hexagonal KSnSb (space group P6_3mc, hexagonal) | r²SCAN | shear modulus 12 GPa | Young's modulus 31 GPa
trigonal Bi4MnS7 (space group P-3m1, trigonal) | r²SCAN+rVV10 | shear modulus 21 GPa | Young's modulus 54 GPa
Y6IrO12 (space group R-3) | r²SCAN | shear modulus 72 GPa | Young's modulus 186 GPa
hexagonal Mg4NiO5 (space group P6_3/mmc, hexagonal) | r²SCAN+U | shear modulus 125 GPa | Young's modulus 303 GPa
orthorhombic LiSc5Zr3N9 (space group Fmm2, orthorhombic) | r²SCAN | shear modulus 161 GPa | Young's modulus 387 GPa
rhombohedral KBa3Hf2Nb2O12 (space group R-3m, rhombohedral) | r²SCAN+rVV10 | shear modulus 111 GPa | Young's modulus 277 GPa
TlPdTe (space group Pnma) | r²SCAN | shear modulus 7 GPa | Young's modulus 19 GPa
tetragonal Y4As3Se (space group I4/mmm, tetragonal) | r²SCAN | shear modulus 58 GPa | Young's modulus 141 GPa